First-principles data

crystal; system; functional; remark; binding energy E_b of the molybdenum 3d5/2 level with respect to the Fermi energy after calibration to one experimental line [eV]; ΔBE(Mo 3d5/2) vs. the substrate peak [eV]
Mo(110) slab with a p(2×1) array of O adatoms in threefold-coordinated hollows (½ monolayer); "surface Mo atom (bonded to O and 10 Mo, and to O of the adsorbate; 1.1 Å below the adsorbate-free surface's top heavy atom; one of 3 alike) beside intact adsorbed RuO4, coverage 0.89 per nm²"; RPBE ΔSCF on r2SCAN+rVV10 geometries; "its lab check passed, but had no case like this; partly dissociated, with a bond stretched by over 18%; at best metastable, as a reacted form is lower; a bond of the surface opens"; 228.18; 0.29